Calculations on Al_3 cluster on the hydroxylated (-111) surface of monoclinic HfO2 with 2.3 nm⁻² terminal OH and 2.3 nm⁻² bridging OH (unreacted on the surface) with r2SCAN+rVV10 (remark: this method missed its lab check; rests on an intact structure that is metastable against reacting with the surface) yield an energy of the heaped or upright form relative to the flat-lying form of 0.18 eV.

Calculations on the ligand transfer F* + SiFCl3 → Cl* + SiF2Cl2, which hands Cl to a top Li atom (originally bonded to 5 F) on (100) LiF (periodic surface cell, 1.18 nm² in area) with r2SCAN+rVV10 yield a ΔZPE of adsorption before reaction of 0.01 eV and a ZPVE correction to ΔE_rxn (separated products relative to separated reactants) of 0.01 eV.

Calculations on the surface reaction CCCHCO_ads → CHCC_ads + CO_ads over Ir(100) with RPBE//rev-vdW-DF2 (remark: not checked against measurements) yield a surface reaction energy ΔE, each adsorbate in its own cell of -0.43 eV.

With r2SCAN+rVV10, we obtain for the etch step (*Ge)2(*GeI)GeI + F2(g) → (*Ge)2GeIF + *GeIF (F2 breaking the Ge-Ge dimer bond) on I-terminated Ge(100)-(2×1) (one I per dimer atom) (simulation box with 1.28 nm² in-plane area) a zero-point energy correction to the reaction energy relative to the separated reactants of 0.03 eV.

With GGA-PBEsol, we obtain for randomly distributed substitutional Ta on Sc sites in Al3Sc (Pm-3m, No. 221) (5.8 defects per 100 lattice sites, i.e. 23% of the Sc sublattice) a typical Ta–Ta nearest-neighbor distance of 4.13 Å, a typical interatomic distance from tantalum to the closest scandium atom of 4.00 Å, a typical interatomic distance from tantalum to the closest aluminum atom of 2.81 Å, a typical Sc–Sc nearest-neighbor distance of 4.03 Å, a typical interatomic distance from scandium to the closest aluminum atom of 2.85 Å and a typical Al–Al nearest-neighbor distance of 2.84 Å.

Calculations on an O atom (neighbours Ga at 1.88 Å (which has 4 O), In at 2.06 Å (5 O), In at 2.30 Å (6 O); 2.24 Å from the defect) at an O vacancy (charge +2; the missing O was bonded to 2 In and 1 Ga; nearest metals Ga at 2.0 Å, In at 2.2 Å, In at 2.5 Å, Ga at 3.3 Å and Zn at 3.6 Å) in amorphous InGaZnO_x (In/Ga/Zn molar ratio 2/1/2) with r2SCAN ΔSCF (remark: not checked against measurements; a learned potential made the glass; includes a lasting rearrangement of the glass; without the cell's charged background, about 0.2 eV higher per unit of positive charge) yield an O 1s XPS binding energy shift vs. the mean over O atoms in the defect-free film of 0.25 eV.

Calculations on a Ga–Cu defect pair (Ga_Si–Cu_i) in α-quartz SiO2 (P3_221, No. 154) (charge 0, atom: Cu with 4 O at 1.98 to 2.41 Å, part of the defect) with r2SCAN ΔSCF (remark: such values missed their lab check, which had only other elements) yield a Cu 2p binding energy minus that of interstitial copper in charge state +1 of -1.59 eV, an initial-state contribution to the Cu 2p core-level shift relative to interstitial Cu in charge state +1 of -1.64 eV and a final-state relaxation contribution to the Cu 2p BE shift (reference: Cu interstitial at charge +1) of 0.05 eV.

Calculations on the reaction SiCl3CH3* → CH3* + SiCl3* on Co/Si-terminated CoSi2(110) with r2SCAN+rVV10//rev-vdW-DF2 (remark: not checked against measurements) yield a surface reaction energy ΔE, each adsorbate in its own cell of -0.53 eV.